{"compound": "tetragonal CoIr₂Mn", "space_group": "P4/mmm", "method": "PBEsol", "near-Fermi-level density of states (DOS, window half-width ≈ 0.4 eV) [states/eV per atom]": 1.079, "spin polarization near the Fermi level [%]": 41.25, "largest local magnetic moment (spin contribution) [μB]": 2.409}
{"compound": "trigonal Au₂Ba₃P₄Zn₂", "space_group": "P3̄m1", "system": "neutral P antisite on the Au site (P_Au), 33-atom simulation cell, with respect to the elemental phases", "method": "r2SCAN", "defect formation energy [eV]": 1.20}
{"compound": "(110)-oriented tetragonal NbRu₂Ti surface", "space_group": "P4/mmm", "system": "10.8-Å-thick slab", "method": "HSE06", "work function Φ [eV]": 4.57}
{"compound": "cubic Cs₄F₃H", "space_group": "Pm3̄m", "system": "O-for-F substitution (O_F), 1 out of 12", "method": "LDA", "remark": "doubtful: it includes the strain energy of another functional's geometry", "ΔE_sub [eV]": 4.13}
{"compound": "orthorhombic CoIrZr₂", "space_group": "Cmcm", "method": "BEEF-vdW", "E_form [eV atom⁻¹]": -0.60}
{"compound": "(100)-oriented tetragonal Cl₃KMn surface", "space_group": "P4/mbm", "system": "10.3-Å-thick slab", "method": "BEEF-vdW", "remark": "not the ground state", "net magnetic moment μ [μ_B/atom]": 1.00}
{"compound": "Ca2Bi2Se5", "space_group": "P-3m1", "system": "Cd substituting for Bi, 1 in 8", "method": "LDA", "remark": "doubtful: it includes the strain energy of another functional's geometry", "ΔE_sub [eV]": 0.75}
{"compound": "(100)-oriented tetragonal Ge₂TaZr₂ surface", "space_group": "P4/mbm", "system": "10.4-Å-thick slab", "method": "WC", "remark": "doubtful: it includes the strain energy of another functional's geometry", "surface energy γ [J m-2]": 2.54}
{"compound": "(101)-oriented tetragonal Ag₂HgI₄ surface", "space_group": "I4̄2m", "system": "5.7-Å-thick slab", "method": "HSE12s", "remark": "doubtful: it includes the strain energy of another functional's geometry", "surface energy γ [J m-2]": 0.07}
{"compound": "Sc6In2N", "space_group": "Fm-3m", "method": "PET-MAD-S 1.6 (machine-learned potential)", "mean atomic volume [Å³/atom]": 20.2}
{"compound": "(010)-oriented orthorhombic Ag₂Al₃Cu₇ surface", "space_group": "Imm2", "system": "5.5-Å-thick slab", "method": "HSE06", "near-Fermi-level density of states (DOS, window half-width ≈ 0.2 eV) [states/eV per atom]": 0.310}
{"compound": "rhombohedral InIrMg₂O₆", "space_group": "R3", "system": "Fe-for-Ir substitution (Fe_Ir), 1 out of 4", "method": "PBEsol", "remark": "not the ground state; doubtful: the cell isn't fully relaxed", "total spin moment per cell [μB]": 9, "largest local magnetic moment (spin contribution) [μB]": 2.157}
{"compound": "rhombohedral Al₃Hf₂W", "space_group": "R3̄m", "system": "Sn-for-Al substitution (Sn_Al), 1 out of 12", "method": "rev-vdW-DF2", "near-Fermi-level density of states (DOS, window half-width ≈ 0.4 eV) [states/eV per atom]": 0.626}
{"compound": "tetragonal Ag₂CuMg", "space_group": "I4̄m2", "method": "PET-OMat-S (machine-learned potential)", "remark": "without LO-TO splitting", "maximum zone-center phonon frequency (no LO-TO splitting) [cm^-1]": 241}
{"compound": "tetragonal Ba₅Hf₄S₁₃", "space_group": "I4/mmm", "system": "Rb-for-Ba substitution (Rb_Ba) (site 2 of 3), 1 out of 10", "method": "r²SCAN+rVV10", "ΔE_sub [eV]": 3.29}
{"compound": "(110)-oriented baddeleyite-type NOTa surface", "system": "3.5-Å-thick slab", "method": "HSE06", "mean nearest-neighbour distance [Å]": 1.910, "film thickness (nucleus to nucleus) [Å]": 2.387, "minimum distance between any two atoms [Å]": 1.866}
{"compound": "monoclinic AgAu₂Bi₂FrK₂", "space_group": "C2/m", "method": "HSE06", "computed energy band gap [eV]": 1.28}
{"compound": "stannite Cu2HgGeS4", "space_group": "I-42m", "system": "Si substituting for Hg, 1 in 4", "method": "r²SCAN+D3(BJ)", "ΔE_sub [eV]": 0.84}
{"compound": "(100)-oriented tetragonal BC₂LaY surface", "space_group": "I4mm", "system": "7.5-Å-thick slab", "method": "PBEsol", "remark": "doubtful: the cells may differ in a second way, such as a distortion that only some of them made, so their differences needn't come from the stated change", "surface energy γ [J m-2]": 1.50}
{"compound": "tetragonal CoFe₄Ni₁₁", "space_group": "P4/mmm", "method": "LDA", "near-Fermi-level density of states (DOS, window half-width ≈ 0.4 eV) [states/eV per atom]": 0.975, "spin polarization near the Fermi level [%]": -51.09, "largest local magnetic moment (spin contribution) [μB]": 2.733}
{"compound": "tetragonal AlCuPt₂", "space_group": "P4/mmm", "system": "Li-for-Al substitution (Li_Al), with 12.5% lithium", "method": "PBEsol", "near-Fermi-level density of states (DOS, window half-width ≈ 0.4 eV) [states/eV per atom]": 0.268}
{"compound": "tetragonal AgAl₂LiS₄", "space_group": "I4̄", "system": "Sb-for-S substitution (Sb_S), 1 out of 16", "method": "SOGGA", "total spin moment per cell [μB]": 0.998, "largest local magnetic moment (spin contribution) [μB]": 0.244}
{"compound": "monoclinic Cu₂SSe₃SiZn", "space_group": "Cm", "method": "PET-OMat-S (machine-learned potential)", "bulk modulus [GPa]": 67}
{"compound": "ordered MoS₁.₅Te₀.₅", "system": "Re-for-Mo substitution (Re_Mo) (next to 4 S and 2 Te) in a sheet, 1 out of 12", "method": "HSE06", "remark": "doubtful", "work function Φ [eV]": 4.98}